DFT results

We ran PBE on cubic Ag2MgI4 (silver magnesium iodide) (No. 227) and found that its formation energy per atom is -0.52 eV per atom.

When tetragonal Ta5Ni2OsSe2 (tantalum nickel osmium selenide) (No. 99) is calculated with r2SCAN+rVV10 (remark: the magnetic order is undecided), the max. atomic moment is 0.27 Bohr magnetons, the net magnetization is 0.08 T, the absolute spin polarisation at the Fermi level is 24 % and the FM stabilisation energy against the most favourable competing order is 1 meV per magnetic atom.

When hexagonal CoNiGe (cobalt nickel germanide) (No. 194) is calculated with r2SCAN, the theoretical density is 9.15 g/cc, the energy above the convex hull of competing phases is 108 meV atom⁻¹, the cohesive energy of the solid is 4.49 eV per atom and the total DOS at the Fermi energy is 0.60 per eV per atom.

We ran r2SCAN+U (U by linear response) on tetragonal CuNiF4 (copper nickel fluoride) (No. 109) (element: Cu) and found that its energy gap at the r²SCAN+U level with its own on-site U and no intersite V is 4.52 eV.

We ran r2SCAN on tetragonal Ce3Fe2O9 (cerium iron oxide) (No. 123) and found that its calculated direct band gap is 1.36 eV.

We ran HSE06 on LaSiI (P-3m1) and found that its calculated bandgap is 0.00 eV.

We ran r2SCAN+rVV10 on PtI3Cl (P-1) and found that its formation energy per atom is -0.27 eV per atom.

We ran HSE06 on orthorhombic KCuTiSe3 (potassium copper titanium selenide) (No. 63) and found that its calculated bandgap is 0.28 eV.

We ran r2SCAN+rVV10 on TlInO2Cl2 (P2/c) and found that its average volume per atom is 20.1 Å3/atom.

We ran r2SCAN on orthorhombic K2Se3 (potassium selenide) (No. 36) and found that its formation energy per atom is -0.95 eV per atom.

We ran r2SCAN+rVV10 on BiScSe3 (C2/m) and found that its net magnetic moment μ is 0.00 μB/atom.

When Ti3Ta2N6 (C2/m) is calculated with r2SCAN, the net magnetic moment μ is 0.00 μB/atom.

We ran r2SCAN on tetragonal OsLiO2F2 (No. 109) and found that its largest altermagnetic band splitting is 1.11 eV, its mean altermagnetic spin-splitting energy ⟨ΔE⟩ is 0.269 eV and its stabilization energy of the best altermagnetic state over the best non-altermagnetic state is 45.9 meV per magnetic atom.

When rhombohedral MgTiO3 (magnesium titanium oxide) (No. 155) is calculated with r2SCAN+U, the net magnetic moment μ is 0.00 μB/atom.

When tetragonal intermetallic TiMoSn4 (No. 140) is calculated with r2SCAN, the formation energy per atom is -0.10 eV per atom.

We ran r2SCAN on tetragonal RbBF4 (No. 82) and found that its net magnetic moment μ is 0.00 μB/atom.

When rhombohedral La2FeRhO6 (lanthanum iron rhodium oxide) (No. 148) is calculated with r2SCAN+U, the net magnetic moment μ is 0.00 μB/atom.

When tetragonal Ba3NiO5 (barium nickel oxide) (No. 140) is calculated with r2SCAN+U, the max. atomic moment is 1.92 Bohr magnetons, the net magnetization is 0.30 T and the absolute spin polarisation at the Fermi level is 100 %.

We ran r2SCAN+U on monoclinic Li3Ni4Al3O10 (lithium nickel aluminum oxide) (No. 6) and found that its max. atomic moment is 1.66 Bohr magnetons, its net magnetization is 0.00 T and its FM stabilisation energy against the most favourable competing order is -113 meV per magnetic atom.

When PdCrO4 (Cmcm) is calculated with r2SCAN+rVV10, the calculated bandgap is 0.53 eV.

When LiF3 (I-4m2) (no spin) is calculated with PBE, the formation energy per atom is -1.42 eV per atom.

When orthorhombic CsLuMgO3 (cesium lutetium magnesium oxide) (No. 63) is calculated with HSE06, the calculated direct band gap is 5.07 eV.

When monoclinic CoPS (No. 14) is calculated with r2SCAN, the theoretical density is 5.13 g/cc, the energy above the convex hull of competing phases is 176 meV atom⁻¹, the cohesive energy of the solid is 4.12 eV per atom and the total DOS at the Fermi energy is 0.07 per eV per atom. Experimentally, CoPS (pyrite-type derivative) has a density of 5.08 g/cm³ (298 K, tetragonal, X-ray density).

We ran r2SCAN on orthorhombic W2Re4B3 (tungsten rhenium boride) (No. 72) and found that its formation energy per atom is -0.25 eV per atom.

When monoclinic Ba3O2F4 (No. 12) is calculated with r2SCAN+rVV10, the formation energy per atom is -3.52 eV per atom.

When monoclinic Cr2BaO3I (No. 11) is calculated with r2SCAN+rVV10, the average volume per atom is 17.3 Å3/atom.

When Cs3Au2Cl (P-3m1) is calculated with r2SCAN, the formation energy per atom is -0.98 eV per atom.

We ran TASK on monoclinic Ba2GaF7 (barium gallium fluoride) (No. 12) and found that its calculated bandgap is 8.78 eV.

We ran r2SCAN on LiEuCdGe (F-43m) and found that its max. atomic moment is 6.90 Bohr magnetons, its net magnetization is 0.00 T, its absolute spin polarisation at the Fermi level is 0.0 % and its FM stabilisation energy against the most favourable competing order is -44 meV per magnetic atom.

When orthorhombic Li2CoCrO4 (lithium cobalt chromium oxide) (No. 74) is calculated with r2SCAN+U, the formation energy per atom is -2.04 eV per atom.

When tetragonal ScThN3 (scandium thorium nitride) (No. 127) is calculated with r2SCAN, the formation energy per atom is -1.48 eV per atom.

We ran HSE06 on rhombohedral Ca2BN2Br (No. 166) and found that its net magnetic moment μ is 0.00 μB/atom.